| crystal | symmetry | functional | remark | result |
|---|---|---|---|---|
| CsZnInCl6 | P312 | PBEsol | doubtful | harmonic mean of the directional hole effective masses 2.976 m0 |
| ordered ZnSe0.125Te0.875 | P-4m2, tetragonal | r2SCAN | - | harmonic mean of the directional hole effective masses 0.232 m0 |
| O8Se3Te | Ama2, orthorhombic | HSE06+D3(BJ) | doubtful | harmonic mean of the directional hole effective masses 1.279 m0 |
| LiTe2Y | R-3m, rhombohedral | LDA (VWN) | - | harmonic mean of the directional hole effective masses 0.468 m0 |
| ordered AlP0.6As0.4 | Imm2, orthorhombic | PBEsol | - | harmonic mean of the directional hole effective masses 0.408 m0; VRH shear modulus G 43.20 GPa; Young's modulus (Voigt–Reuss–Hill average) 110.0 GPa; Voigt-Reuss-Hill Poisson ratio ν_VRH 0.273; empirically predicted hardness HV 6.523 GPa |
| Mg7S2Se3Te2 | R3m, rhombohedral | r2SCAN+rVV10 | - | harmonic mean of the directional hole effective masses 0.519 m0 |
| CaGeF6 | R-3m | PBEsol+D3 | - | harmonic mean of the directional hole effective masses 2.598 m0; total energy with respect to the R-3 structure 33.55 meV per atom |
| GaInO6Sc2 | P-3m1, trigonal | r2SCAN | - | harmonic mean of the directional hole effective masses 0.795 m0 |
| I4K2Pb | C2/m, monoclinic | r2SCAN+SOC | doubtful | harmonic mean of the directional hole effective masses 0.974 m0 |
| BeCd3SeTe3 | Pmm2, orthorhombic | mBJ | - | harmonic mean of the directional hole effective masses 0.348 m0 |
| C3CaMg | Pmn2_1, orthorhombic | r2SCAN | - | harmonic mean of the directional hole effective masses 1.196 m0; maximum zone-centre phonon frequency ω_max of the modelled cell 1775 cm-1 |
| Li2MgSe2SnTe2 | C2, monoclinic | LDA | - | harmonic mean of the directional hole effective masses 0.646 m0 |